Computed values

When a sheet of trigonal In2Ca2S5 (P-3m1) (thickness 1 layer) is calculated with rVV10, the electron affinity is 5.03 eV.
We ran HISS on a sheet of InSiTe3 (C2/m) (1 layer) and found that its electron affinity is 4.25 eV.
When a (010) slab of triclinic NiY6Br10 (P-1) (slab thickness = 8.1 Å) is calculated with HISS, the electron affinity is 2.97 eV.
We ran HISS on a (001) slab of monoclinic CsTeSe3 (P2_1/c) (slab thickness = 19.6 Å) and found that its electron affinity is 2.83 eV.
When a sheet of Al2Te5 (C2/m) (2 layers) is calculated with rVV10, the electron affinity is 3.94 eV.
When the (100) surface of AuAsTe (C2/m) (5.7 Å film) is calculated with r2SCAN, the electron affinity is 3.87 eV.
We ran HSE06 on a (11-20) film of Ga4N3P (roughly 8 angstroms thick, using the ordered phase's crystallographic axes, outermost phosphorus atoms replaced by arsenic) and found that its electron affinity is 3.92 eV.
When a sheet of monoclinic ZrTeS4 (C2/m) (thickness 1 layer) is calculated with rVV10, the electron affinity is 4.98 eV.
We ran r2SCAN on a (100) slab of tetragonal SnBe2GeP4 (I-4) (slab thickness = 10.5 Å) (remark: doubtful: the cells may differ in a second way, such as a distortion that only some of them made, so their differences needn't come from the stated change) and found that its electron affinity is 4.19 eV.
We ran HSE06+D3 on a sheet of hexagonal ordered InSe0.5S0.5 (P6_3mc) (4-layer-thick film) and found that its electron affinity is 4.33 eV.
When a (001) film of AgCl (roughly 8 Å in thickness, outermost Ag sites occupied by Na) is calculated with PBEsol, the electron affinity is 2.72 eV.
When substitutional Al on the Ge site (Al_Ge) in a sheet of GeSe (dopant: Al, 3.7%) is calculated with HSE06 (remark: doubtful), the electron affinity is 3.30 eV.
When a (100) slab of monoclinic ZnMg2N2 (C2/m) (slab thickness = 13.9 Å) is calculated with BEEF-vdW, the electron affinity is 3.76 eV.
We ran r2SCAN on a (100) slab of orthorhombic SnPbS2 (Pmmn) (slab thickness = 8.2 Å) and found that its electron affinity is 3.39 eV.
When a sheet of trigonal CoMn2O6 (P-31m) (thickness 1 layer) is calculated with HSE06+D3(BJ), the electron affinity is 6.72 eV.
We ran r2SCAN+D3(BJ) on a sheet of triclinic H3CdSI3 (P1) (thickness 1 layer) (remark: doubtful) and found that its electron affinity is 2.74 eV.